Simulation summary

Task: estimate the PET-OMat-S (machine-learned potential) result for zirconium monoarsenide (ZrAs) (No. 194) (starting from the wurtzite structure).
Answer: cell volume per atom 25.0 Å^3/atom